Mg3CdTe4 (space group P-43m), K on Cd's site, an ordered alloy | r2SCAN+rVV10 | dNN(K–Te) at q = 0: 3.20 Å | K off-site displacement, q = 0: 0.45 Å
Bi3SbTe6 (space group R-3m), interstitial potassium, an ordered alloy | DD-RSH-CAM | dNN(K–Te) at q = +1: 3.14 Å